Simulation summary

## NiAl (CsCl prototype) with Al replaced by Co at the Σ5 [001](310) STGB, 1.29 solutes per nm² of boundary
r2SCAN results
shortest cobalt-aluminum distance: 2.37 Å
shortest cobalt-nickel distance: 2.47 Å
normal expansion relative to the clean grain boundary: -0.03 Å
magnetic moment at the Co solute site: 1.76 Bohr magnetons